## amorphous indium zinc oxide with an atomic In:Zn ratio of 1:2, 9 O atoms (those within 4 Å of the defect) at an O vacancy (charge +2; the missing O was bonded to 1 In and 3 Zn; nearest metals Zn at 2.1 Å, Zn at 2.3 Å, In at 2.6 Å, Zn at 2.9 Å and Zn at 2.9 Å)
r²SCAN results
remark: not checked against measurements; a learned potential made the glass; without the cell's charged background, about 0.2 eV higher per unit of positive charge
mean initial-state chemical shift in O 1s binding energy with respect to the same sites in the defect-free host: 0.20 eV